LAK gives Cs₂SrPbBi₂ (space group P4̄m2) a cell volume per atom of 50.3 Å3/atom.